Simulation summary

r²SCAN+rVV10 predicts that the reaction Zn-O + CH3OH → Zn-OCH3 + H-O of one molecule with one Zn-O bond in amorphous-phase InGaZnO4 (at one 1.99 Å bond picked for a low product, with the attacked Zn bonded to 5 O, and the leaving O to 1 Ga, 2 Zn and 1 In at angles of 88°, 104° and 137° to the bond, in the product) (remark: a learned potential made the glass; other bonds change too; the molecule splits at another bond first; the attacked bond doesn't fully break) has a r(Zn_attacked–O_leaving) of 2.03 Å, a distance between the attacked Zn and the O of the molecule of 2.17 Å, an O(molecule)–H(transferred) distance of 4.13 Å and an O(leaving)–H(transferred) distance of 1.00 Å.
r²SCAN+rVV10 gives the reaction Zn-O + H2 → Zn-H + H-O of one molecule with one Zn-O bond in amorphous-phase ZnSnO3 (zinc–oxygen bond of 2.06 Å taken as representative, attacked zinc with 5 O neighbours, leaving oxygen bonded to 2 Sn and 2 Zn at 104°, 109° and 110° to the bond, in the product) (remark: a learned potential made the glass; reducing the cations instead may be far more favourable; the attacked bond doesn't fully break) a r(Zn_attacked–O_leaving) of 2.16 Å, a Zn–H attack distance (target atom to the attacking atom of the molecule) of 1.73 Å, a r(attacking H···transferred H) of 3.51 Å and an O(leaving)–H(transferred) distance of 0.98 Å.